With PBEsol, we obtain for Mg2Zn2CdO5 (Imm2, no. 44) a mean electron effective mass of 0.22 m_e.
Calculations on Ba2CaAlGaP4 (Cm, no. 8) with r2SCAN yield a mean electron effective mass of 0.32 m_e.
Calculations on a sheet of Mo2S2SeTe (C2/m, no. 12) (3L) with TASK (remark: doubtful) yield a mean electron effective mass of 0.60 m_e.
With r2SCAN, we obtain for Sr3As2 (P-3m1, no. 164) (remark: doubtful: it relaxed to a cell whose proportions differ from the given one's by over 8%) a mean electron effective mass of 0.61 m_e.
With r2SCAN, we obtain for Cs3Ag3P2 (R-3m, no. 166) (remark: doubtful) a mean electron effective mass of 0.34 m_e.
Calculations on Cu2CdSiS2Te2 (Fmm2, no. 42) with r2SCAN (remark: doubtful) yield a mean electron effective mass of 0.19 m_e.
With PBEsol, we obtain for La2PbSnO6 (R3, no. 146) a mean electron effective mass of 1.58 m_e.
With vdW-DF3-opt2, we obtain for Al2Si2O7 (C2/m, no. 12) a mean electron effective mass of 0.42 m_e.
Calculations on KNa2YCl6 (R3, no. 146) with r2SCAN yield a mean electron effective mass of 5.70 m_e.
With PBEsol, we obtain for BaInBi (P3m1, no. 156) a mean electron effective mass of 0.31 m_e.
Calculations on Cs3F2Cl (P-3m1, no. 164) with PBEsol+D3(BJ) yield a mean electron effective mass of 0.41 m_e.
Calculations on Cd4ZnSe2Te3 (R3m, no. 160) with r2SCAN yield a mean electron effective mass of 0.09 m_e.
Calculations on Cd3ZnSe3Te (Cm, no. 8) with r²SCAN+rVV10 yield a mean electron effective mass of 0.10 m_e.
Calculations on SrTl2O2 (R-3m, no. 166) with r²SCAN+D3(BJ) yield a mean electron effective mass of 0.27 m_e.
With LDA, we obtain for Rb5AgAs2 (R-3m, no. 166) (remark: doubtful: the gap is so narrow that the bands may be inverted) a mean electron effective mass of 0.14 m_e.
Calculations on a sheet of RhBr3 (C2/m, no. 12) (3L) with r²SCAN+D3(BJ) yield a mean electron effective mass of 2.26 m_e.
Calculations on Li6Be3Si2Ge (Imm2, no. 44) with PBEsol (remark: doubtful: the gap is so narrow that the bands may be inverted) yield a mean electron effective mass of 0.44 m_e.
With HISS+SOC, we obtain for a sheet of Hf2S3Se (Pm) (3 layers) a mean electron effective mass of 0.42 m_e.
Calculations on KRbCa2As2 (P4mm) with PBEsol+D3(BJ) yield a mean electron effective mass of 0.25 m_e.
Calculations on InFeTa2O8 (Cm) with OFR2 (remark: doubtful) yield a mean electron effective mass of 4.78 m_e.
Calculations on a sheet of AgCrP2S6 (P2/c, no. 13) (2L) with r²SCAN+rVV10 (remark: not the ground state) yield a mean electron effective mass of 1.15 m_e.
With r²SCAN+D3(BJ), we obtain for LaHI2 (Cmcm, no. 63) a mean electron effective mass of 1.30 m_e.
Calculations on As4S3O (P1, no. 1) with r²SCAN+D3(BJ) yield a mean electron effective mass of 0.49 m_e.
Calculations on Pb6Se5Te (C2/m) with HISS (remark: doubtful) yield a mean electron effective mass of 0.15 m_e.